Formula  Symmetry  System  Theory  VBM depth below vacuum [eV]
TlBS3  P21/c  (010) surface, 17.6 Å film  PBEsol  4.75